First-principles data

an atom of magnesium in place of silicon at the coincidence boundary between Si-terminated (111) CoSi₂ and Ta-terminated (0001) TaN of the WC structure type (one solute atom per 0.86 nm², matched at 7:12 surface cells, rotated by 10.9°, TaN strained by -2.2% and -2.2%) was studied in r²SCAN (remark: not checked against measurements; an idealized interface, with no sites tried inside the TaN), where its min E_seg vs. substitutional solute in bulk CoSi₂ (E_seg < 0: segregation favored) equals -0.81 eV.
Within r²SCAN, boron substituting for Si at the coincidence-matched interface of Si-terminated CoSi₂(111) and bcc Ta(110) (one solute atom per 1.22 nm², matched at 5:8 surface cells, rotated by 24.7°, Ta strained by 0.5% and -1.5%) (remark: not checked against measurements; an idealized interface, with no sites tried inside the Ta) is found to have a min E_seg vs. substitutional solute in bulk CoSi₂ (E_seg < 0: segregation favored) of -1.45 eV.